Mg2HfGa5 (space group P-1), neutral Hf vacancy, 32-atom cell / DFT-r2SCAN / mean outward shift of the defect site's first shell of neighbours: -0.093 Å / largest shift of a host atom: 0.132 Å
TaAu5 (space group C2/m), (100) surface, 11.9 Å film / SCAN+rVV10 (remark: doubtful: it includes the strain energy of another functional's geometry) / surface energy: 1.2 J/m²
Ni$_{4}$WNb$_{3}$Ge$_{4}$ (space group Pm, #6) / SevenNet-0 (machine-learned potential) / bulk modulus: 190 GPa
ZnRhMg (space group Pm, #6) / HSE12+SOC / density of states within about 0.4 eV of the Fermi level: 0.193 states/eV per atom
Ni$_{5}$Pt$_{4}$Mn (space group P4/m, #83) / PBEsol+DMFT / largest lasting moment of a d shell in the paramagnet: 3.748 μB / largest instantaneous moment of a d shell: 3.877 μB
Ti4Rh3Co (space group P4/mmm), Hf substituting for Ti (13-fold site), 1 in 16 / DFT-PBEsol / density of states within about 0.4 eV of the Fermi level: 1.119 states/eV per atom / spin polarisation near the Fermi level: 3.15 % / largest spin moment on one atom: 0.692 μB
Cu$_{2}$AuMg (space group P4/mmm, #123), point defect Vac$_\text{Au}^{0}$, periodic cell with 32 atoms / r2SCAN-L / density of states within about 0.4 eV of the Fermi level: 0.302 states/eV per atom
BiPd$_{9}$Nb$_{2}$ (space group P4/mmm, #123) / HSE12s / density of states within about 0.4 eV of the Fermi level: 0.459 states/eV per atom
IrNbMg$_{2}$ (space group F$\bar{4}$3m, #216), point defect Vac$_\text{Ir}^{0}$, 64-atom cell, μ$_{i}$ = μ$_{i}$(pure element) / r2SCAN+rVV10 / defect formation energy: 5.8 eV
HfZr2Ag, (110) film, about 9 Å thick, with Sc for the outermost Zr / DFT-HSE06 / theoretical band gap: 0.0 eV
Pd4Ag (space group R-3m), (10-11) surface, 7.1 Å film / EAM (force field) / surface energy: 1.6 J/m²
Cu$_{2}$Rb$_{2}$STe (space group Amm2, #38), point defect Sb$_\text{S}$, 1 of 6 replaced / DFT-HSE06 / lattice constant a: 5.247 Å / lattice constant b: 5.315 Å / lattice constant c: 15.56 Å / mean distance from the doped site to its 2 nearest neighbours: 2.464 Å / change in volume per atom: 1.904 %
ZnAgYLa (space group P4mm, #99), (110) surface, slab thickness = 7.7 Å / WC (remark: doubtful) / density of states within about 0.2 eV of the Fermi level: 1.032 states/eV per atom
CuK$_{2}$Rb$_{3}$P$_{2}$ (space group R$\bar{3}$m, #166) / DFT-PBEsol / mean electron mass: 0.23 electron masses
Co$_{2}$LaAsN (space group Cmcm, #63), (100) surface, slab thickness = 7.5 Å / HSEsol (remark: doubtful: this k-mesh is coarse for a metal) / work function: 3.6 eV
SnRhY$_{2}$ (space group P2$_{1}$/m, #11), (010) surface, slab thickness = 7.7 Å / TM (remark: doubtful: it includes the strain energy of another functional's geometry) / surface energy: 1.4 J/m²